DFT results

PBEsol gives ScFe2Si2 (No. 57) an E_form of -0.8 eV/atom.